{"formula": "PtSnTi2S8", "sg": "P2/m, monoclinic", "case": "biaxially strained by -0.5% in the (001) plane", "xc": "HSE06+D3(BJ)", "calculated smallest valence-to-conduction band gap at the same k-point [eV]": 1.321}